Compound & Symmetry & Functional & Unscreened Drude plasma frequency ħω_p [eV] & Smallest eigenvalue of the unscreened plasma frequency tensor [eV] & Lowest bulk plasmon energy [eV] & Solar absorptance α$_s$ (opaque) [%] & Visible transmittance T$_{vis}$ at a film thickness of 10 nm [%] & Spectral extent of optical hyperbolicity [eV] \\
\hline
Sc$_2$WRuC$_3$ & Cm & DFT (r2SCAN) & 2.88 & 2.47 & 12.78 & 48 & 28 & 0.00 \\